Simulation summary

r²SCAN run on CuNaTe (No. 129) finished: D_calc = 5.26 g/cm^3, energy relative to competing phases = 34 meV per atom, E_coh = 3.00 eV/atom
r²SCAN run on beta-CuI (No. 164) finished: electron band mass = 0.24 m₀ [experimental value: CuI (F-43m): electron mass 0.3 m_e (from emission band temperature shift, exciton-electron collision emission)]
HSE06 run on BaB2S4 (P4/nbm) finished: computed lowest direct bandgap = 3.36 eV
r²SCAN run on Li8O3 (No. 139) finished: average volume per atom = 9.6 Å3/atom
HSE06 run on RbScTe2 (No. 166) finished: computed band gap Eg = 1.59 eV
r²SCAN run on Li2PtH6 (Fm-3m) finished: mh* along the heaviest direction = 0.69 m₀, hole density-of-states effective mass = 4.66 m₀, VB1–VB2 splitting at the VBM = 0.93 eV, closest approach in energy of the top valence band to the next lower band around the VBM = 0.27 eV, Nv*K* (holes) = 17.6
HSE06 run on O6ThTi2 (No. 162) finished: computed lowest direct bandgap = 5.00 eV, computed SOC-corrected band gap = 4.83 eV, D_calc = 6.28 g/cm^3, energy relative to competing phases = 17 meV per atom [experimental value: O6ThTi2 (β, brannerite, C2/m): density 6.08 g/cm³ (single crystal, from lattice constants, X-ray)]
r²SCAN run on BaLi2Se4Si (No. 121) finished: average volume per atom = 25.3 Å3/atom
r²SCAN run on CeP12Ru4 (No. 204) finished: average volume per atom = 15.4 Å3/atom
r²SCAN run on Au2S8Zn7 (No. 216) finished: total magnetic moment per atom = 0.00 μB/atom
a calculation of effective masses (r2SCAN on HSE06's structure, without spin-orbit coupling) run on Al2Ge2O7 (No. 12) finished: average effective mass of holes = 5.50 m₀, electron effective mass for density of states calculations = 0.43 m₀, m*e along the lightest axis = 0.36 m₀, electron effective mass in the heaviest direction = 0.57 m₀, CB to CB+1 separation ΔE at the CBM k-point = 2.39 eV, hole density-of-states effective mass = 10.38 m₀
r2SCAN+rVV10 run on 3R-ZrCl2 (R3m) finished: VB1–VB2 splitting at the VBM = 3.00 eV, contrast in directionality between electrons and holes = 8.9, larger of the average electron and hole effective masses = 0.86 m₀
HSE06 with spin-orbit coupling run on Tl2CdAs2Te5 (P3m1) finished: energy gap Eg from the HSE06 hybrid functional with spin–orbit interaction = 0.24 eV, HSE06 spin-splitting energy ΔE at the VBM = 83 meV, HSE06 spin-splitting energy ΔE at the CBM = 30 meV, Rashba parameter at the conduction band minimum (HSE06) = 1.21 eV Å, proportion of conduction band edge spin polarization along one axis, HSE06 hybrid functional = 50 %, HSE06 overall share of conduction-band-edge spins along a single axis = 50 %
r²SCAN run on rock-salt VC (Fm-3m) finished: total magnetic moment per atom = 0.00 μB/atom
r2SCAN+D4 run on CHgN2 (No. 14) finished: D_calc = 6.53 g/cm^3, energy relative to competing phases = 434 meV per atom
r²SCAN run on In2(BH4)Br (R3m) finished: average volume per atom = 18.7 Å3/atom
r²SCAN run on F5IPb2Sn (No. 8) finished: average volume per atom = 20.1 Å3/atom
GGA-PBEsol run on B2RaS4 (No. 79), temperature: 300 finished: largest principal value of the PBEsol BTE lattice thermal conductivity tensor at 300 K = 17.44 W/(m·K), PBEsol Boltzmann-transport lattice thermal conductivity κl along the lowest-κ direction at 300 K = 1.97 W/(m·K), lattice thermal conductivity anisotropy κ_max/κ_min at 300 K (PBEsol, BTE) = 8.85, κl,avg (300 K, isotopically pure, BTE, PBEsol) = 7.33 W/(m·K), phonon ⟨Γ/ω⟩ at 300 K (PBEsol, BTE) = 1.9 %, κC/(κP + κC) at T = 300 K (PBEsol phonon BTE) = 3 %
r2SCAN+rVV10 run on CuHf2Te6 (No. 6) finished: ωp,max = 6.63 eV, ωp,max/ωp,mid = 8.8
DD-r2SCANH with spin-orbit coupling run on Br2Rb (No. 12) finished: DD-r²SCANH direct–fundamental gap difference Eg,dir − Eg = 0.08 eV
r²SCAN run on BaMoOsP2 (No. 119) finished: average volume per atom = 20.7 Å3/atom
r²SCAN run on Li3Si2Zn (No. 160) finished: D_calc = 2.40 g/cm^3, energy relative to competing phases = 150 meV per atom, E_coh = 2.72 eV/atom, D(EF) = 0.20 per eV per atom
r²SCAN run on KGaSnO4 (P21/m) finished: computed band gap Eg = 3.60 eV
r2SCAN with spin-orbit coupling run on MoS4W (No. 187) finished: r2SCAN spin splitting at the valence band maximum = 0.000 meV, r2SCAN-calculated Rashba SOC parameter α of the VB edge = 0.00 eV Å, CBM spin splitting (r2SCAN) = 3 meV, r2SCAN VBM valley splitting = 0.000 meV